Within DD-PBE0 on HSE06 geometries, a Si interstitial in diamond cubic silicon (charge +1, spin 1/2, about C3v symmetry, nucleus: Si with 4 Si at 2.35 to 2.39 Å, 5.19 Å from the atom with the most spin) (remark: this charge is never the stable one; rough, as it's sensitive to the k-mesh; the isotropic part lacks core polarization) is found to have an isotropic ²⁹Si hyperfine coupling a of -8.09 MHz and an axial ²⁹Si hyperfine coupling b (A∥ = a + 2b) of -1.60 MHz.